Calculated properties

Formula & System & Method & Remark & Result \\
\hline
methylated amorphous SiO$_{2}$ with 2.8 Si-CH$_{3}$/nm² and 1.4 OH/nm² (model of SiOCH) & reaction Mo(MeCp)(CO)2(NO) → Mo(MeCp)(CO)(NO)* + CO (Mo(MeCp)(CO)2(NO) = dicarbonyl(methylcyclopentadienyl)(nitrosyl)molybdenum), 1.45 nm² slab cell, gas phase at 10 Pa & transition-state theory on ωB97M-V//r²SCAN+rVV10 & r2SCAN+rVV10 missed its lab check on sticking probabilities; from a constrained structure, not a true saddle; one patch of a glass that a learned potential made; the slab may have a lower form; with estimated vibrations & log10 of the net rate per site in s⁻¹ at 150 °C, ignoring competing reactions -12.5; log10 of the net rate per site in s⁻¹ at 250 °C, ignoring competing reactions -10.5; log10 of the net rate per site in s⁻¹ at 350 °C, ignoring competing reactions -9.2; log10 of the net rate per site in s⁻¹ at 450 °C, ignoring competing reactions -8.1 \\
Co(0001) (clean surface) & reaction MoCl5 → MoCl4* + Cl*, 0.84 nm² slab cell, gas phase at 10 Pa & transition-state theory on rev-vdW-DF2//r²SCAN+rVV10 & this method missed its lab check on sticking probabilities; an upper limit; its electronic state is in doubt; no saddle was found; the adsorbed molecule has a nearly broken bond & log10 of the net rate per site in s⁻¹ at 150 °C, ignoring competing reactions 4.2; log10 of the net rate per site in s⁻¹ at 250 °C, ignoring competing reactions 4.1; log10 of the net rate per site in s⁻¹ at 350 °C, ignoring competing reactions 4.1; log10 of the net rate per site in s⁻¹ at 450 °C, ignoring competing reactions 4.1 \\
Si(100)-2×1:H, with a single H on every dimer atom & reaction Si-H* + Hf(MeCp)2Me(OMe) → Si-Me* + HfH(MeCp)2(OMe) (Hf(MeCp)2Me(OMe) = methoxo(methyl)bis(methylcyclopentadienyl)hafnium), 1.18 nm² slab cell, gas phase at 10 Pa & transition-state theory on optB88-vdW//r²SCAN+rVV10 & r2SCAN+rVV10 missed its lab check on sticking probabilities; with estimated vibrations & log10 of the net rate per site in s⁻¹ at 150 °C, ignoring competing reactions -10.5; log10 of the net rate per site in s⁻¹ at 250 °C, ignoring competing reactions -9.1; log10 of the net rate per site in s⁻¹ at 350 °C, ignoring competing reactions -8.1; log10 of the net rate per site in s⁻¹ at 450 °C, ignoring competing reactions -7.3 \\
amorphous Ta$_{2}$O$_{5}$ film surface with an areal OH density of 4.7/nm² & reaction O-H* + MoOCl4 → O-MoOCl3* + HCl, 1.27 nm² slab cell, gas phase at 10 Pa & transition-state theory on rev-vdW-DF2//r²SCAN+rVV10 & this method missed its lab check on sticking probabilities; a lower path may exist; a proton moves first, over the path's highest saddle; includes a surface proton's move; one patch of a glass that a learned potential made; other bonds change too; the slab has a lower form & log10 of the net rate per site in s⁻¹ at 150 °C, ignoring competing reactions 4.2; log10 of the net rate per site in s⁻¹ at 250 °C, ignoring competing reactions 4.2; log10 of the net rate per site in s⁻¹ at 350 °C, ignoring competing reactions 4.1; log10 of the net rate per site in s⁻¹ at 450 °C, ignoring competing reactions 4.1 \\
NH$_{2}$/NH-terminated amorphous Si$_{3}$N$_{4}$ (4.3 NH$_{2}$/nm², 4.3 NH/nm²) & reaction MoOF4 → MoOF3* + F* at a full inhibitor layer of acetic acid (bound by AcOH + NH2* → C2H3O2* + NH3; 4.3 per nm²), 1.16 nm² slab cell, gas phase at 10 Pa & transition-state theory on r²SCAN+rVV10 & not checked against measurements; from a constrained structure, not a true saddle; its edge-sharing tetrahedra may be unusually reactive; one patch of a glass that a learned potential made; other bonds change too; the product can fall back, so it assumes a further step that takes 1 s; the slab has a lower form; the true top may be higher; with estimated vibrations & log10 of the net rate per site in s⁻¹ at 250 °C, ignoring competing reactions 0.0; log10 of the net rate per site in s⁻¹ at 400 °C, ignoring competing reactions -2.3; log10 of the net rate per site in s⁻¹ at 550 °C, ignoring competing reactions -4.2 \\
bare W(110) & reaction C4H7O* + H2O → butanal + OH* at a full inhibitor layer of butanal (bound by butanal → C4H7O* + ½ H2; 4.0 per nm²), 1.48 nm² cell, gas at 10 Pa & transition-state theory on optB88-vdW//r²SCAN+rVV10 & r2SCAN+rVV10 missed its lab check on layers' densities and losses; a higher saddle may lie on the way; other bonds change too; the loss may only thin the layer & log10 of the net rate per site in s⁻¹ at 150 °C, ignoring competing reactions -8.7; log10 of the net rate per site in s⁻¹ at 250 °C, ignoring competing reactions -7.0; log10 of the net rate per site in s⁻¹ at 350 °C, ignoring competing reactions -5.8; log10 of the net rate per site in s⁻¹ at 450 °C, ignoring competing reactions -4.9 \\
Mo(110) (clean surface) & reaction Mo(CO)6 → Mo(CO)5* + CO* at a full inhibitor layer of bis(dimethylamino)dimethylsilane (bound by SiMe2(NMe2)2 → SiC6H17N2* + ½ H2; 2.0 per nm²), 1.54 nm² slab cell, gas phase at 10 Pa & transition-state theory on rev-vdW-DF2//r²SCAN+rVV10 & not checked against measurements; from a constrained structure, not a true saddle; the inhibitors move aside, over an unknown barrier; the top may be a constrained point on the way into the layer; with estimated vibrations & log10 of the net rate per site in s⁻¹ at 150 °C, ignoring competing reactions -8.1; log10 of the net rate per site in s⁻¹ at 250 °C, ignoring competing reactions -6.9; log10 of the net rate per site in s⁻¹ at 350 °C, ignoring competing reactions -6.0 \\
Ru(0001) (clean surface) & reaction RuCp2 → C10H9Ru* + H* (by C-H scission; RuCp2 = bis(cyclopentadienyl)ruthenium) at a full inhibitor layer of acetylacetone (enol) (bound by Hacac → C5H7O2* + ½ H2; 2.5 per nm²), 1.57 nm² slab cell, gas phase at 10 Pa & transition-state theory on r²SCAN+rVV10 & not checked against measurements; assumes that the H is carried off; the inhibitors move aside, over an unknown barrier; with estimated vibrations & log10 of the net rate per site in s⁻¹ at 150 °C, ignoring competing reactions -6.2; log10 of the net rate per site in s⁻¹ at 250 °C, ignoring competing reactions -5.1; log10 of the net rate per site in s⁻¹ at 350 °C, ignoring competing reactions -4.3 \\
amorphous Al2O3 with 7.2 OH per nm² & reaction MoCl5 → MoCl4* + Cl* at a full inhibitor layer of acetic acid (bound by AcOH + OH* → C2H3O2* + H2O; 5.4 per nm²), less one molecule per cell,, 1.11 nm² cell, gas at 10 Pa & transition-state theory on HSE06-D3(BJ)//r²SCAN+rVV10 & not checked against measurements; a structure isn't fully relaxed; from a constrained structure, not a true saddle; one patch of a glass that a learned potential made; the product can fall back, so it assumes a further step that takes 1 s; the reference layer relaxed to a lower form; the slab has a lower form; with estimated vibrations & log10 of the net rate per site in s⁻¹ at 250 °C, ignoring competing reactions -26.1; log10 of the net rate per site in s⁻¹ at 400 °C, ignoring competing reactions -23.4; log10 of the net rate per site in s⁻¹ at 550 °C, ignoring competing reactions -21.6 \\
Cu2O(100) with 5.6 bridging OH per nm² (a model of copper's native oxide) & reaction O-H* + Ru(tmm)(CO)3 → O-Ru(CO)3(tmm·H)* (Ru(tmm)(CO)3 = tricarbonyl(trimethylenemethane)ruthenium) at a full inhibitor layer of acetic acid (bound by AcOH + OH* → C2H3O2* + H2O; 5.6 per nm²), less one molecule per cell,, 1.43 nm² cell, gas at 10 Pa & transition-state theory on r²SCAN+rVV10 & not checked against measurements; other bonds change too; the product can fall back, so it assumes a further step that takes 1 s; with estimated vibrations & log10 of the net rate per site in s⁻¹ at 150 °C, ignoring competing reactions -19.9; log10 of the net rate per site in s⁻¹ at 250 °C, ignoring competing reactions -18.7; log10 of the net rate per site in s⁻¹ at 350 °C, ignoring competing reactions -17.9 \\
amorphous HfO$_{2}$ film surface with an areal OH density of 6.7/nm² & reaction nPrCOOH → C4H7O2* + H* (by O-H scission; nPrCOOH = butanoic acid), 1.19 nm² slab cell, gas phase at 10 Pa & transition-state theory on optB88-vdW//r²SCAN+rVV10 & r2SCAN+rVV10 missed its lab check on sticking probabilities; no saddle was found; one patch of a glass that a learned potential made; other bonds change too; the product can fall back, so it assumes a further step that takes 1 s & log10 of the net rate per site in s⁻¹ at 150 °C, ignoring competing reactions 4.1; log10 of the net rate per site in s⁻¹ at 250 °C, ignoring competing reactions 0.8; log10 of the net rate per site in s⁻¹ at 350 °C, ignoring competing reactions -1.6; log10 of the net rate per site in s⁻¹ at 450 °C, ignoring competing reactions -3.4 \\
TiN(111) fully covered by F atoms sitting where the next N layer would be & reaction F* + aniline → NHPh* + HF, 0.93 nm² slab cell, gas phase at 10 Pa & transition-state theory on rev-vdW-DF2//r²SCAN+rVV10 & this method missed its lab check on sticking probabilities & log10 of the net rate per site in s⁻¹ at 150 °C, ignoring competing reactions -24.7; log10 of the net rate per site in s⁻¹ at 250 °C, ignoring competing reactions -20.2; log10 of the net rate per site in s⁻¹ at 350 °C, ignoring competing reactions -17.1; log10 of the net rate per site in s⁻¹ at 450 °C, ignoring competing reactions -14.8 \\
Cu(111) (clean surface) & reaction [C5H4N]* + Hf(NMe2)4 → NMe2* + [C5H4N]Hf(NMe2)3* (Hf(NMe2)4 = tetrakis(dimethylamido)hafnium) at a full inhibitor layer of pyridine (bound by pyridine → C5H4N* + ½ H2; 4.7 per nm²), 1.48 nm² slab cell, gas phase at 10 Pa & transition-state theory on rev-vdW-DF2//r²SCAN+rVV10 & not checked against measurements; a surface atom is drawn up, over an unknown barrier; from a constrained structure, not a true saddle; the final products' energy is unknown; with estimated vibrations & log10 of the net rate per site in s⁻¹ at 150 °C, ignoring competing reactions -33.1; log10 of the net rate per site in s⁻¹ at 250 °C, ignoring competing reactions -27.8; log10 of the net rate per site in s⁻¹ at 350 °C, ignoring competing reactions -24.2 \\
Si0.5Ge0.5(100), with OH on each dimer's Si and H on its Ge, on alternate sides of the row & reaction OH* + BuSH → SBu* + H2O (BuSH = butanethiol), 1.22 nm² slab cell, gas phase at 10 Pa & transition-state theory on rev-vdW-DF2//r²SCAN+rVV10 & this method missed its lab check on sticking probabilities; one random arrangement of the alloy; with estimated vibrations & log10 of the net rate per site in s⁻¹ at 150 °C, ignoring competing reactions -10.0; log10 of the net rate per site in s⁻¹ at 250 °C, ignoring competing reactions -8.4; log10 of the net rate per site in s⁻¹ at 350 °C, ignoring competing reactions -7.2; log10 of the net rate per site in s⁻¹ at 450 °C, ignoring competing reactions -6.4 \\
W native oxide, modeled as a-WO$_{3}$ with 4.1 OH/nm² & reaction O-H* + Ru(EtCp)2 → O-Ru(EtCp)* + EtCpH (Ru(EtCp)2 = bis(ethylcyclopentadienyl)ruthenium) at a full inhibitor layer of acetic acid (bound by AcOH + OH* → C2H3O2* + H2O; 3.4 per nm²), less one molecule per cell,, 1.46 nm² slab cell, gas phase at 10 Pa & transition-state theory on r²SCAN+rVV10 & not checked against measurements; from a constrained structure, not a true saddle; its electronic state is in doubt; one patch of a glass that a learned potential made; the separated products may be too high; with estimated vibrations & log10 of the net rate per site in s⁻¹ at 150 °C, ignoring competing reactions -7.2; log10 of the net rate per site in s⁻¹ at 250 °C, ignoring competing reactions -5.8; log10 of the net rate per site in s⁻¹ at 350 °C, ignoring competing reactions -5.0 \\
TiC(100) (clean surface) & reaction SiMe3(NMe2) → C5H14NSi* + H* (by C-H scission; SiMe3(NMe2) = (dimethylamino)trimethylsilane), 1.21 nm² slab cell, gas phase at 10 Pa & transition-state theory on optB88-vdW//r²SCAN+rVV10 & r2SCAN+rVV10 missed its lab check on sticking probabilities; the product can fall back, so it assumes a further step that takes 1 s; with estimated vibrations & log10 of the net rate per site in s⁻¹ at 150 °C, ignoring competing reactions -15.3; log10 of the net rate per site in s⁻¹ at 250 °C, ignoring competing reactions -15.5; log10 of the net rate per site in s⁻¹ at 350 °C, ignoring competing reactions -15.5; log10 of the net rate per site in s⁻¹ at 450 °C, ignoring competing reactions -15.6 \\